Simulation summary

We ran DFT (r2SCAN) on NbCo3C4 (Pm-3m) (remark: doubtful: the cell and its end members may not have kept one structure) and found that its ΔE_mix vs. Fm-3m NbC and Fm-3m CoC is 114.1 meV per atom.
We ran r²SCAN+rVV10 on NbCoC2 (P4/mmm) (remark: doubtful: it includes the strain energy of another functional's geometry) and found that its ΔE_mix vs. Fm-3m NbC and Fm-3m CoC is 163.2 meV per atom.